DFT results

K3MnH5 in I4/mcm
functional: DFT-r2SCAN
mean on site force constant (K): 27 N/m
mean on site force constant (Mn): 160 N/m
mean on site force constant (H): 42 N/m

FeHfSbO6 in P42nm
functional: r2SCAN+U
mean on site force constant (Fe): 221 N/m
mean on site force constant (Hf): 348 N/m
mean on site force constant (Sb): 559 N/m
mean on site force constant (O): 227 N/m

rammelsbergite (NiAs2) in Pnnm
functional: DFT-r2SCAN
mean on site force constant (Ni): 194 N/m
mean on site force constant (As): 164 N/m

orthorhombic CuGeO3 in Pmma
functional: r2SCAN+rVV10
mean on site force constant (Cu): 237 N/m
mean on site force constant (Ge): 559 N/m
mean on site force constant (O): 274 N/m

Mn2TaS6 in C2/m
functional: r2SCAN+rVV10
mean on site force constant (Mn): 175 N/m
mean on site force constant (Ta): 181 N/m
mean on site force constant (S): 137 N/m

ErNiGa2 in Cmcm
functional: DFT-r2SCAN
mean on site force constant (Er): 121 N/m
mean on site force constant (Ni): 117 N/m
mean on site force constant (Ga): 113 N/m

ScOBr in Pmmn
functional: r2SCAN+rVV10
mean on site force constant (Sc): 235 N/m
mean on site force constant (O): 201 N/m
mean on site force constant (Br): 77 N/m

BiCr3(BO3)4 in R32
functional: r2SCAN+U
mean on site force constant (Bi): 170 N/m
mean on site force constant (Cr): 377 N/m
mean on site force constant (B): 603 N/m
mean on site force constant (O): 347 N/m

YWN3 in Cmcm
functional: DFT-r2SCAN
mean on site force constant (Y): 184 N/m
mean on site force constant (W): 725 N/m
mean on site force constant (N): 276 N/m

NbV2O6 in P1
functional: r2SCAN+U
mean on site force constant (Nb): 495 N/m
mean on site force constant (V): 355 N/m
mean on site force constant (O): 227 N/m

Sr3AlAs3 in Cmce
functional: r2SCAN+rVV10
mean on site force constant (Sr): 67 N/m
mean on site force constant (Al): 150 N/m
mean on site force constant (As): 97 N/m

YMgScS4 in Imma
functional: DFT-r2SCAN
mean on site force constant (Y): 155 N/m
mean on site force constant (Mg): 90 N/m
mean on site force constant (Sc): 129 N/m
mean on site force constant (S): 114 N/m

Ca3Mg2Cu2As4 in P-3m1
functional: DFT-r2SCAN
mean on site force constant (Ca): 67 N/m
mean on site force constant (Mg): 103 N/m
mean on site force constant (Cu): 73 N/m
mean on site force constant (As): 117 N/m

Li2SrSnS4 in I-42m
functional: DFT-r2SCAN
mean on site force constant (Li): 39 N/m
mean on site force constant (Sr): 56 N/m
mean on site force constant (Sn): 254 N/m
mean on site force constant (S): 111 N/m

FeNi8 in I4/mmm
functional: DFT-r2SCAN
mean on site force constant (Fe): 170 N/m
mean on site force constant (Ni): 167 N/m

Sr3BiN in Pm-3m
functional: r2SCAN+rVV10
mean on site force constant (Sr): 74 N/m
mean on site force constant (Bi): 55 N/m
mean on site force constant (N): 91 N/m

L21 Ni2MnSn
functional: DFT-r2SCAN
mean on site force constant (Ni): 84 N/m
mean on site force constant (Mn): 118 N/m
mean on site force constant (Sn): 173 N/m

α-BaZn2As2 in Pnma
functional: DFT-r2SCAN
mean on site force constant (Ba): 62 N/m
mean on site force constant (Zn): 79 N/m
mean on site force constant (As): 115 N/m

La4O4S3 in Amm2
functional: DFT-r2SCAN
mean on site force constant (La): 191 N/m
mean on site force constant (O): 134 N/m
mean on site force constant (S): 94 N/m

Sr4Bi2O in I4mm
functional: r2SCAN+rVV10
mean on site force constant (Sr): 70 N/m
mean on site force constant (Bi): 68 N/m
mean on site force constant (O): 80 N/m

Cs2MnF6 in Fm-3m
functional: r2SCAN+U
mean on site force constant (Cs): 33 N/m
mean on site force constant (Mn): 665 N/m
mean on site force constant (F): 135 N/m

BaZnF4 in Cmc21
functional: DFT-r2SCAN
mean on site force constant (Ba): 105 N/m
mean on site force constant (Zn): 183 N/m
mean on site force constant (F): 85 N/m

BaSrMgAs2 in Cmc21
functional: r2SCAN+rVV10
mean on site force constant (Ba): 61 N/m
mean on site force constant (Sr): 82 N/m
mean on site force constant (Mg): 80 N/m
mean on site force constant (As): 86 N/m

antiperovskite Ca3SnO
functional: DFT-r2SCAN
mean on site force constant (Ca): 87 N/m
mean on site force constant (Sn): 76 N/m
mean on site force constant (O): 98 N/m